* clean GaAs(001)-c(4×4)β, neutral S atom on As's site, 1.28 nm² cell: r2SCAN+rVV10 (remark: this method missed its lab check; includes a rearrangement of the surface; may include the trapping of the dopant's carrier) segregation energy from the eighth atomic layer to the second atomic layer (a fourfold site next to two anions) (negative if favourable) -0.27 eV, segregation energy from the eighth atomic layer to the second atomic layer (a threefold site next to one anion) (negative if favourable) -0.78 eV